First-principles data

crystal & case & functional & remark & result \\
\hline
amorphous multicomponent oxide with In, Ga and Zn cations in a mole ratio of 1:4:1 & O atom (bonded to 3 Ga; to 1 In and 3 Ga without the defect; 2.95 Å from the defect) at an O vacancy (charge +2; the missing O was bonded to 2 Ga and 1 Zn; nearest metals Ga at 2.3 Å, Zn at 2.4 Å, Ga at 2.6 Å, Ga at 3.5 Å and Ga at 3.6 Å) & r2SCAN meta-GGA & not checked against measurements; a learned potential made the glass; without the cell's charged background, about 0.2 eV higher per unit of positive charge; with the core hole its sign may differ & initial-state contribution to the O 1s binding energy shift from the average over O atoms in the defect-free film -0.02 eV; O 1s BE shift (initial state only, same atom, defective minus pristine) 0.09 eV \\
amorphous Ga-Zn oxide (Ga:Zn = 2:1) & O atom (bonded to 3 Ga and 1 Zn; to 2 Ga and 1 Zn without the defect; 3.30 Å from the defect) at interstitial H (charge -1; as H on metal; nearest metals Zn at 1.6 Å, Ga at 1.9 Å, Ga at 2.9 Å, Ga at 2.9 Å and Ga at 3.0 Å) & r2SCAN meta-GGA & not checked against measurements; a learned potential made the glass; usually not the lowest form at this charge; without the cell's charged background, about 0.2 eV higher per unit of positive charge; with the core hole its sign may differ & initial-state contribution to the O 1s binding energy shift from the average over O atoms in the defect-free film -0.24 eV; O 1s BE shift (initial state only, same atom, defective minus pristine) 0.05 eV \\
amorphous oxide of In and Ga in the atomic ratio 1:2 & O atom (bonded to 3 Ga; 3.05 Å from the defect) at an O vacancy with one H 4.3 Å away (charge +1; as H on metal; the missing O was bonded to 1 In and 2 Ga; the metals nearest to the vacant site are Ga at 1.9 Å, In at 2.0 Å, Ga at 2.3 Å, In at 2.9 Å and Ga at 3.5 Å) & r2SCAN meta-GGA & not checked against measurements; a learned potential made the glass; without the cell's charged background, about 0.2 eV higher per unit of positive charge; with the core hole its sign may differ & initial-state contribution to the O 1s binding energy shift from the average over O atoms in the defect-free film 0.55 eV; O 1s BE shift (initial state only, same atom, defective minus pristine) 0.31 eV \\
amorphous multicomponent oxide with In, Ga and Zn cations in a mole ratio of 3:2:1 & O atom (bonded to 1 In, 2 Ga and 1 Zn; 2.51 Å from the defect) at an O vacancy holding one H (charge +1; as H on metal; the missing O was bonded to 2 In, 1 Ga and 1 Zn; nearest metals Ga at 1.8 Å, Zn at 2.1 Å, In at 2.2 Å, In at 2.5 Å and In at 3.4 Å) & r2SCAN meta-GGA & not checked against measurements; a learned potential made the glass; without the cell's charged background, about 0.2 eV higher per unit of positive charge; with the core hole its sign may differ & initial-state contribution to the O 1s binding energy shift from the average over O atoms in the defect-free film 0.60 eV; O 1s BE shift (initial state only, same atom, defective minus pristine) 0.19 eV \\
amorphous In-Zn oxide (In:Zn = 5:1) & O atom (bonded to 3 In; 3.01 Å from the defect) at an O vacancy holding one H (charge -1; as H on metal; the missing O was bonded to 3 In; nearest metals In at 1.7 Å, In at 1.9 Å, In at 2.3 Å, Zn at 3.0 Å and In at 3.8 Å) & r2SCAN meta-GGA & not checked against measurements; a learned potential made the glass; it may ionize in a larger cell; metals trap two of the electrons, and in HSE06 such forms are almost never as stable as charge +1; without the cell's charged background, about 0.2 eV higher per unit of positive charge; with the core hole its sign may differ & initial-state contribution to the O 1s binding energy shift from the average over O atoms in the defect-free film -0.47 eV; O 1s BE shift (initial state only, same atom, defective minus pristine) -0.13 eV \\
a-InGaZnO$_4$ (cooling rate 3 K/ps) & O atom (bonded to 2 Ga and 1 Zn; 2.69 Å from the defect) at an O vacancy holding one H (charge -1; as H on metal; the missing O was bonded to 1 In, 1 Ga and 1 Zn; nearest metals Ga at 1.6 Å, In at 1.9 Å, Zn at 1.9 Å, Ga at 3.2 Å and In at 3.5 Å) & r2SCAN meta-GGA & not checked against measurements; a learned potential made the glass; metals trap two of the electrons, and in HSE06 such forms are almost never as stable as charge +1; includes a lasting rearrangement of the glass; without the cell's charged background, about 0.2 eV higher per unit of positive charge; with the core hole its sign may differ & initial-state contribution to the O 1s binding energy shift from the average over O atoms in the defect-free film 0.65 eV; O 1s BE shift (initial state only, same atom, defective minus pristine) -0.14 eV \\
amorphous oxide of In and Zn in the atomic ratio 1:2 & O atom (bonded to 2 In and 2 Zn; 2.74 Å from the defect) at an O vacancy holding two H (charge +2; as one H on metal and a hydroxyl; the missing O was bonded to 2 In and 2 Zn; nearest metals In at 2.1 Å, Zn at 2.1 Å, Zn at 2.4 Å, In at 2.8 Å and Zn at 3.0 Å) & r2SCAN meta-GGA & not checked against measurements; a learned potential made the glass; without the cell's charged background, about 0.2 eV higher per unit of positive charge; with the core hole its sign may differ & initial-state contribution to the O 1s binding energy shift from the average over O atoms in the defect-free film 0.10 eV; O 1s BE shift (initial state only, same atom, defective minus pristine) 0.21 eV \\
amorphous multicomponent oxide with In, Ga and Zn cations in a mole ratio of 1:2:1 & O atom (bonded to 3 Ga; 3.28 Å from the defect) at an O vacancy holding one H (charge +1; as H on metal; the missing O was bonded to 2 Ga and 1 Zn; nearest metals Ga at 1.7 Å, Zn at 2.2 Å, Ga at 2.9 Å, Ga at 3.0 Å and Zn at 3.3 Å) & r2SCAN meta-GGA & not checked against measurements; a learned potential made the glass; includes a lasting rearrangement of the glass; without the cell's charged background, about 0.2 eV higher per unit of positive charge; with the core hole its sign may differ & initial-state contribution to the O 1s binding energy shift from the average over O atoms in the defect-free film 0.44 eV; O 1s BE shift (initial state only, same atom, defective minus pristine) 0.20 eV \\
amorphous oxide of In and Ga in the atomic ratio 1:1 & O atom (bonded to 2 In and 1 Ga; 3.31 Å from the defect) at an O vacancy (charge 0; the missing O was bonded to 1 In and 2 Ga; nearest metals Ga at 1.4 Å, In at 1.9 Å, Ga at 2.2 Å, In at 3.6 Å and Ga at 3.7 Å) & r2SCAN meta-GGA & not checked against measurements; a learned potential made the glass; with the core hole its sign may differ & initial-state contribution to the O 1s binding energy shift from the average over O atoms in the defect-free film 0.09 eV; O 1s BE shift (initial state only, same atom, defective minus pristine) -0.04 eV \\
amorphous oxide of In and Ga in the atomic ratio 2:1 & O atom (neighbours Ga at 1.88 Å (which has 4 O), In at 2.27 Å (5 O), In at 2.28 Å (6 O), In at 2.30 Å (6 O)), defect-free, quenched sample 5 & r2SCAN meta-GGA & not checked against measurements; a learned potential made the glass & initial-state contribution to the O 1s binding energy shift from the average over O atoms in the defect-free film 0.56 eV \\
amorphous oxide of In and Ga in the atomic ratio 1:5 & O atom (neighbours Ga at 1.86 Å (which has 4 O), Ga at 1.90 Å (4 O), In at 2.09 Å (5 O); 2.36 Å from the defect) at an O vacancy holding one H (charge +1; as H on metal; the missing O was bonded to 1 In and 2 Ga; nearest metals Ga at 1.7 Å, In at 2.1 Å, Ga at 2.3 Å, Ga at 3.2 Å and Ga at 3.4 Å) & r2SCAN meta-GGA & not checked against measurements; a learned potential made the glass; without the cell's charged background, about 0.2 eV higher per unit of positive charge; with the core hole its sign may differ & initial-state contribution to the O 1s binding energy shift from the average over O atoms in the defect-free film 0.70 eV; O 1s BE shift (initial state only, same atom, defective minus pristine) 0.93 eV \\
amorphous oxide of In and Zn in the atomic ratio 2:1 & O atom (bonded to 2 In and 2 Zn; 2.94 Å from the defect) at an O vacancy (charge 0; the missing O was bonded to 3 In and 1 Zn; nearest metals In at 1.7 Å, In at 2.2 Å, Zn at 2.3 Å, In at 2.7 Å and Zn at 3.4 Å) & r2SCAN meta-GGA & not checked against measurements; a learned potential made the glass; it may ionize in a larger cell; with the core hole its sign may differ & initial-state contribution to the O 1s binding energy shift from the average over O atoms in the defect-free film 0.13 eV; O 1s BE shift (initial state only, same atom, defective minus pristine) 0.26 eV \\
amorphous multicomponent oxide with In, Ga and Zn cations in a mole ratio of 1:3:6 & O atom (bonded to 1 In, 1 Ga and 1 Zn; 2.71 Å from the defect) at an O vacancy holding two H (charge +2; as one H on metal and a hydroxyl; the missing O was bonded to 3 In and 1 Zn; nearest metals In at 2.2 Å, In at 2.4 Å, Zn at 2.5 Å, In at 3.1 Å and In at 3.2 Å) & r2SCAN meta-GGA & not checked against measurements; a learned potential made the glass; without the cell's charged background, about 0.2 eV higher per unit of positive charge; with the core hole its sign may differ & initial-state contribution to the O 1s binding energy shift from the average over O atoms in the defect-free film -0.06 eV; O 1s BE shift (initial state only, same atom, defective minus pristine) 0.32 eV \\
amorphous Ga-Zn oxide (Ga:Zn = 1:5) & O atom (bonded to 1 Ga and 3 Zn; 2.77 Å from the defect) at an O vacancy (charge 0; the missing O was bonded to 2 Ga and 1 Zn; nearest metals Ga at 1.5 Å, Ga at 1.5 Å, Zn at 2.1 Å, Zn at 3.0 Å and Zn at 3.4 Å) & r2SCAN meta-GGA & not checked against measurements; a learned potential made the glass; with the core hole its sign may differ & initial-state contribution to the O 1s binding energy shift from the average over O atoms in the defect-free film -0.49 eV; O 1s BE shift (initial state only, same atom, defective minus pristine) -0.04 eV \\
amorphous oxide of Ga and Zn in the atomic ratio 1:2 & O atom (bonded to 1 Ga and 3 Zn; 3.79 Å from the defect) at an O vacancy (charge +2; the missing O was bonded to 1 Ga and 3 Zn; nearest metals Zn at 2.1 Å, Zn at 2.3 Å, Zn at 2.5 Å, Ga at 3.1 Å and Zn at 3.3 Å) & r2SCAN meta-GGA & not checked against measurements; a learned potential made the glass; includes a lasting rearrangement of the glass; without the cell's charged background, about 0.2 eV higher per unit of positive charge; with the core hole its sign may differ & initial-state contribution to the O 1s binding energy shift from the average over O atoms in the defect-free film 0.49 eV; O 1s BE shift (initial state only, same atom, defective minus pristine) 0.21 eV \\
amorphous multicomponent oxide with In, Ga and Zn cations in a mole ratio of 1:1:4 & O atom (bonded to 3 Zn; to 1 In and 3 Zn without the defect; 3.40 Å from the defect) at an O vacancy with one H 3.6 Å away (charge -1; as H on metal; the missing O was bonded to 2 In and 2 Zn; the metals nearest to the vacant site are In at 1.8 Å, In at 2.1 Å, Zn at 2.3 Å, Zn at 2.4 Å and In at 3.5 Å) & r2SCAN meta-GGA & not checked against measurements; a learned potential made the glass; it may ionize in a larger cell; metals trap two of the electrons, and in HSE06 such forms are almost never as stable as charge +1; without the cell's charged background, about 0.2 eV higher per unit of positive charge; with the core hole its sign may differ & initial-state contribution to the O 1s binding energy shift from the average over O atoms in the defect-free film -0.68 eV; O 1s BE shift (initial state only, same atom, defective minus pristine) -0.54 eV \\
amorphous In-Ga-Zn oxide (In:Ga:Zn = 2:1:3) & O atom (bonded to 2 In and 1 Zn; 3.16 Å from the defect) at interstitial H (charge -1; as H on metal; nearest metals Ga at 1.6 Å, Zn at 1.9 Å, Zn at 3.1 Å, In at 3.2 Å and In at 3.3 Å) & r2SCAN meta-GGA & not checked against measurements; a learned potential made the glass; usually not the lowest form at this charge; includes a lasting rearrangement of the glass; without the cell's charged background, about 0.2 eV higher per unit of positive charge; with the core hole its sign may differ & initial-state contribution to the O 1s binding energy shift from the average over O atoms in the defect-free film -0.49 eV; O 1s BE shift (initial state only, same atom, defective minus pristine) -0.11 eV \\
amorphous Ga-Zn oxide (Ga:Zn = 5:1) & O atom (bonded to 3 Ga; 3.00 Å from the defect) at an O vacancy with one H 3.9 Å away (charge +1; as H on metal; the missing O was bonded to 3 Ga; the metals nearest to the vacant site are Ga at 1.8 Å, Ga at 2.1 Å, Ga at 2.4 Å, Ga at 2.9 Å and Ga at 3.2 Å) & r2SCAN meta-GGA & not checked against measurements; a learned potential made the glass; without the cell's charged background, about 0.2 eV higher per unit of positive charge; with the core hole its sign may differ & initial-state contribution to the O 1s binding energy shift from the average over O atoms in the defect-free film 0.33 eV; O 1s BE shift (initial state only, same atom, defective minus pristine) 0.18 eV \\
amorphous In-Ga-Zn oxide (In:Ga:Zn = 1:1:2) & O atom (bonded to 1 Ga and 2 Zn; 2.87 Å from the defect) at an O vacancy (charge +2; the missing O was bonded to 1 Ga and 3 Zn; nearest metals Zn at 1.7 Å, Zn at 2.4 Å, Ga at 2.4 Å, Zn at 3.0 Å and Ga at 3.3 Å) & r2SCAN meta-GGA & not checked against measurements; a learned potential made the glass; includes a lasting rearrangement of the glass; without the cell's charged background, about 0.2 eV higher per unit of positive charge; with the core hole its sign may differ & initial-state contribution to the O 1s binding energy shift from the average over O atoms in the defect-free film -0.13 eV; O 1s BE shift (initial state only, same atom, defective minus pristine) 0.16 eV \\
amorphous oxide of In and Zn in the atomic ratio 1:1 & O atom (bonded to 2 In and 2 Zn; 3.75 Å from the defect) at an O vacancy with one H 2.2 Å away (charge -1; as H on metal; the missing O was bonded to 2 In and 1 Zn; the metals nearest to the vacant site are Zn at 1.7 Å, In at 1.7 Å, In at 1.9 Å, Zn at 3.1 Å and Zn at 3.5 Å) & r2SCAN meta-GGA & not checked against measurements; a learned potential made the glass; it may ionize in a larger cell; metals trap two of the electrons, and in HSE06 such forms are almost never as stable as charge +1; without the cell's charged background, about 0.2 eV higher per unit of positive charge; with the core hole its sign may differ & initial-state contribution to the O 1s binding energy shift from the average over O atoms in the defect-free film -0.07 eV; O 1s BE shift (initial state only, same atom, defective minus pristine) -0.22 eV \\
amorphous In-Ga oxide (In:Ga = 3:1) & O atom (bonded to 3 In and 1 Ga; 3.35 Å from the defect) at an O vacancy with one H 3.7 Å away (charge -1; as H on metal; the missing O was bonded to 2 In and 1 Ga; the metals nearest to the vacant site are In at 2.0 Å, In at 2.0 Å, In at 3.4 Å, In at 3.4 Å and In at 3.5 Å) & r2SCAN meta-GGA & not checked against measurements; a learned potential made the glass; metals trap two of the electrons, and in HSE06 such forms are almost never as stable as charge +1; without the cell's charged background, about 0.2 eV higher per unit of positive charge; with the core hole its sign may differ & initial-state contribution to the O 1s binding energy shift from the average over O atoms in the defect-free film -0.29 eV; O 1s BE shift (initial state only, same atom, defective minus pristine) -0.01 eV \\
amorphous multicomponent oxide with In, Ga and Zn cations in a mole ratio of 5:1:3 & O atom (bonded to 2 In and 2 Zn; 3.32 Å from the defect) at an O vacancy holding one H (charge +1; as H on metal; the missing O was bonded to 3 In and 1 Zn; nearest metals Zn at 1.9 Å, In at 2.1 Å, In at 2.2 Å, In at 2.8 Å and Zn at 3.0 Å) & r2SCAN meta-GGA & not checked against measurements; a learned potential made the glass; without the cell's charged background, about 0.2 eV higher per unit of positive charge; with the core hole its sign may differ & initial-state contribution to the O 1s binding energy shift from the average over O atoms in the defect-free film 0.24 eV; O 1s BE shift (initial state only, same atom, defective minus pristine) 0.11 eV \\
amorphous oxide of In and Zn in the atomic ratio 1:5 & O atom (bonded to 1 In and 3 Zn; 3.14 Å from the defect) at an O vacancy (charge 0; the missing O was bonded to 1 In and 3 Zn; nearest metals Zn at 1.7 Å, In at 1.8 Å, Zn at 2.1 Å, Zn at 2.2 Å and Zn at 3.2 Å) & r2SCAN meta-GGA & not checked against measurements; a learned potential made the glass; includes a lasting rearrangement of the glass; with the core hole its sign may differ & initial-state contribution to the O 1s binding energy shift from the average over O atoms in the defect-free film -0.03 eV; O 1s BE shift (initial state only, same atom, defective minus pristine) 0.07 eV \\
amorphous In-Ga-Zn oxide (In:Ga:Zn = 2:3:1) & O atom (neighbours Ga at 1.80 Å (which has 4 O), Ga at 1.95 Å (5 O), In at 2.14 Å (5 O); 2.65 Å from the defect) at interstitial H (charge -1; as H on metal; nearest metals In at 1.9 Å, In at 1.9 Å, In at 2.8 Å, Ga at 3.0 Å and Ga at 3.1 Å) & r2SCAN meta-GGA & not checked against measurements; a learned potential made the glass; usually not the lowest form at this charge; includes a lasting rearrangement of the glass; without the cell's charged background, about 0.2 eV higher per unit of positive charge; with the core hole its sign may differ & initial-state contribution to the O 1s binding energy shift from the average over O atoms in the defect-free film -1.11 eV; O 1s BE shift (initial state only, same atom, defective minus pristine) -1.24 eV \\
amorphous oxide of In and Zn in the atomic ratio 1:3 & O atom (bonded to 1 In and 3 Zn; 3.87 Å from the defect) at interstitial H (charge -1; as H on metal; nearest metals Zn at 1.6 Å, Zn at 1.7 Å, Zn at 2.7 Å, In at 2.9 Å and Zn at 3.2 Å) & r2SCAN meta-GGA & not checked against measurements; a learned potential made the glass; usually not the lowest form at this charge; includes a lasting rearrangement of the glass; without the cell's charged background, about 0.2 eV higher per unit of positive charge; with the core hole its sign may differ & initial-state contribution to the O 1s binding energy shift from the average over O atoms in the defect-free film -0.18 eV; O 1s BE shift (initial state only, same atom, defective minus pristine) -0.03 eV \\
amorphous multicomponent oxide with In, Ga and Zn cations in a mole ratio of 5:1:6 & O atom (bonded to 2 In and 2 Zn; 3.15 Å from the defect) at an O vacancy (charge +2; the missing O was bonded to 4 Zn; nearest metals Zn at 2.0 Å, Zn at 2.1 Å, Zn at 2.1 Å, Zn at 2.3 Å and Ga at 3.3 Å) & r2SCAN meta-GGA & not checked against measurements; a learned potential made the glass; without the cell's charged background, about 0.2 eV higher per unit of positive charge; with the core hole its sign may differ & initial-state contribution to the O 1s binding energy shift from the average over O atoms in the defect-free film 0.24 eV; O 1s BE shift (initial state only, same atom, defective minus pristine) 0.10 eV \\